* tetragonal Ag1 B1 Cd2 S4 (I-42m, tetragonal): r²SCAN net magnetization 0.00 μ_B/atom